When ordered ScIn0.8Ga0.2 (1 1 0) (P4/mmm, No. 123) (9.0 Å film) is calculated with hybrid DFT (HSE06) (remark: doubtful: it includes the strain energy of another functional's geometry), the surface energy is 1.04 J/m².
We ran DFT (r2SCAN) on a P_Te center in Cu2CdSiS2Te2 (C2, No. 5) (1 in 8) and found that its lattice constant a is 12.27 Å, its lattice constant b is 5.736 Å, its lattice constant c is 5.758 Å, its mean distance from the doped site to its 4 nearest neighbours is 2.318 Å and its change in volume per atom is -2.232 %.
When a Sb_Se center (next to 3 Mo) in WMoS2Se2 (P3m1, No. 156) (1 in 8) is calculated with HSE06+D3(BJ) (remark: doubtful: it includes the strain energy of another functional's geometry), the substitution energy is 2.22 eV.
We ran TASK on a two-dimensional (2D) nanosheet of NbW2S5Te and found that its density of states within about 0.4 eV of the Fermi level is 0.328 states/eV per atom.
When Co substituting for V in C15 TaV2 (Fd-3m) (1 in 16) is calculated with HISS, the density of states within about 0.4 eV of the Fermi level is 0.489 states/eV per atom.
We ran DFT (PBEsol) on ordered GaTe0.5S2.5 (P1, No. 1) and found that its bulk modulus is 20 GPa.
We ran DFT (r2SCAN) on a Na_Ca center in calcium gold tin germanide (Ca3AuSn3Ge2) (P31m, No. 157) (1 in 9) and found that its density of states within about 0.4 eV of the Fermi level is 0.365 states/eV per atom.
When the (100) surface of Co2Ni8Zn (C2/m) (12.2 Å film) is calculated with HISS (remark: doubtful: the cells may be in different spin or electronic states, so their differences needn't come from the stated change), the net magnetic moment is 0.98 μB per atom.
We ran PET-OMat-S (machine-learned potential) on a Vac_Ti× center in Zr-Ti-Mo-Pd compound ZrTiMoPd (F-43m, No. 216) (32-atom cell, from the pure elements) and found that its formation energy is 3.33 eV.
When the (100) surface of CsRbSb2S4 (C2) (11.8 Å film) is calculated with PET-OMat-S+D3(BJ) (machine-learned potential), the surface energy is 0.31 J/m².
When magnesium cadmium zinc oxide (MgCd2Zn3O6) (P31m, No. 157) is calculated with HSE12s, the calculated band gap is 2.61 eV.
We ran DFT (PBEsol) on the (110) surface of MgIr2In (Fm-3m) (11.1 Å film) and found that its surface energy is 1.86 J/m².
When a P_Si center (site 1 of 4) in PbSi2C3 (P3m1, No. 156) (1 in 12) is calculated with DFT (r2SCAN), the substitution energy is 1.88 eV.
We ran PET-OMat-S (machine-learned potential) on the Mg-Y-Au compound MgYAu2 (P4/mmm, No. 123) and found that its shear modulus (Hill average) is 23.41 GPa, its Young's modulus (Hill average) is 63.33 GPa, its elastic constant C11 is 86.89 GPa, its elastic constant C12 is 54.43 GPa, its elastic constant C13 is 67.82 GPa and its elastic constant C33 is 103.8 GPa.
We ran DFT (PBEsol) on a neutral vanadium antisite on the W site in Zr-V-W compound ZrV4W (F-43m, No. 216) (24-atom cell) and found that its density of states within about 0.4 eV of the Fermi level is 1.345 states/eV per atom.
We ran DFT (PBEsol) on the (1 1 0) face of Ir-Zn-Al compound Ir2ZnAl (Fm-3m, No. 225) (6.3 Å film) and found that its surface energy is 2.36 J/m².
When a Vac_Hf× center in hafnium zirconium titanium nitride (HfZrTi2N4) (P4/mmm, No. 123) (32-atom cell, from the pure elements) is calculated with DFT (r2SCAN), the formation energy is 3.14 eV.
We ran DFT (PBEsol) on orthorhombic perovskite calcium hafnium sulfide (1 0 0) (7.0 Å film) and found that its surface energy is 0.71 J/m².
We ran DFT (PBEsol) on the (1 1 0) face of niobium palladium arsenide (Nb5Pd4As4) (I4/m, No. 87) (14.8 Å film) and found that its surface energy is 1.60 J/m².
We ran DFT-LDA on the (10-10) surface of Hf3C2N (P-3m1) (11.2 Å film) and found that its density of states within about 0.2 eV of the Fermi level is 0.381 states/eV per atom.
When a K_Sr center (12-fold site) in Sr-In compound Sr3In11 (C2/m, No. 12) (1 in 6) is calculated with DFT (r2SCAN), the density of states within about 0.4 eV of the Fermi level is 0.360 states/eV per atom.
We ran vdW-DF3-opt2 on a K_Cs center in cesium rubidium zinc phosphide (CsRbZn2P2) (P-3m1, No. 164) (1 in 4) and found that its substitution energy is 0.12 eV.
We ran SevenNet-0 (machine-learned potential) on Pt2SeSO8 (Amm2, No. 38) (remark: doubtful: it relaxed to a cell whose proportions differ from the given one's by over 8%) and found that its energy of mixing from PtSeO4 and PtSO4 in the Cmcm structure is -1.688 meV/atom.
We ran HISS on the (11-20) face of Sr-Pt-Au compound Sr6Pt2Au (P-31m, No. 162) (3.7 Å film) and found that its work function is 2.60 eV.